Calculated properties

## Co2MnSi(110)/BeTe(110) stack
r2SCAN+rVV10 with HSE06 band edges results
remark: this method failed a lab check: a barrier's change between two metals on one substrate
barrier height ΦBn: 0.977 eV
barrier height ΦBp: 1.41 eV

## HfGe2(010)/Cu2ZnGeTe4(001) stack
r2SCAN+rVV10 with HSE06 band edges results
remark: this method failed a lab check: a barrier's change between two metals on one substrate
barrier height ΦBn: 0.0923 eV
barrier height ΦBp: 0.297 eV

## TaS3(10-2)/BaTe2(112) stack
r2SCAN+rVV10 with HSE06 band edges results
remark: this method failed a lab check: a barrier's change between two metals on one substrate
barrier height ΦBn: 1.04 eV
barrier height ΦBp: 0.0447 eV

## NbAu2(10-10)/SnSe(100) [Pnma] stack
r2SCAN+rVV10 with HSE06 band edges results
remark: this method failed a lab check: a barrier's change between two metals on one substrate
barrier height ΦBn: -0.169 eV
barrier height ΦBp: 1.15 eV

## Ag(111)/MgTe(10-10) stack
r2SCAN+rVV10 with HSE06 band edges results
remark: this method failed a lab check: a barrier's change between two metals on one substrate
barrier height ΦBn: 1.51 eV
barrier height ΦBp: 1.60 eV

## 1L antimonene supported on NbC(100)
r2SCAN+rVV10 with HSE06 band edges results
remark: this method failed a lab check: a barrier's change between two contacts, against spectra
barrier height ΦBn: 0.407 eV
barrier height ΦBp: 1.06 eV

## Pmmn Ag3Sn(100) on Fm-3m MgS(100)
r2SCAN+rVV10 with HSE06 band edges results
remark: this method failed a lab check: a barrier's change between two metals on one substrate
barrier height ΦBn: 1.70 eV
barrier height ΦBp: 2.13 eV

## Pt(100)/hexagonal Si3N4(10-10) stack, lattice match 3
r2SCAN+rVV10 with HSE06 band edges results
remark: this method failed a lab check: a barrier's change between two metals on one substrate
barrier height ΦBn: 3.93 eV
barrier height ΦBp: 1.86 eV

## V2GaC(0001)/GaAs(111)B stack
r2SCAN+rVV10 with HSE06 band edges results
remark: this method failed a lab check: a barrier's change between two metals on one substrate
barrier height ΦBn: 0.672 eV
barrier height ΦBp: 0.634 eV

## CuMnAs(001)/NaBr(100) stack
r2SCAN+rVV10 with HSE06 band edges results
remark: this method failed a lab check: a barrier's change between two metals on one substrate
barrier height ΦBn: 1.74 eV
barrier height ΦBp: 3.60 eV

## Ga2AsSb(110) covered by Nb
r2SCAN with HSE06 band edges results
remark: this method failed a lab check: a barrier's change between two contacts on one III–V crystal; this method failed a lab check: a barrier's change between two nitrides or other such compounds on Si or Ge
barrier height ΦBn: 0.0920 eV
barrier height ΦBp: 0.320 eV

## Pt(001) deposited on LaGaO3(120) (orthorhombic perovskite type)
r2SCAN+rVV10 with HSE06 band edges results
barrier height ΦBn: 3.38 eV